First-principles data

r²SCAN+rVV10 predicts that a single Al adatom on free-standing pristine monolayer 1H-WSe2 under 4% biaxial tensile strain (where the atom settles on the sheet) (remark: the spin state depends on the k-mesh) has a Hirshfeld moment of Al of 0.01 μB and a net spin moment of 1 μB.